Simulation summary

## cubic KCdF3 in Pm-3m
PBE+U results
computed bandgap energy: 3.08 eV

## zinc-blende GaSb in #216
DFT-LDA results
remark: doubtful: the gap is so narrow that the bands may be crossed or inverted
computed bandgap energy: 0.08 eV
experiment: band gap 0.75 eV (zincblende, 300 K)